First-principles data

1. K2NiBr5 (P4/mmm): r2SCAN+U+rVV10 magnetization M 0.00 μ_B/atom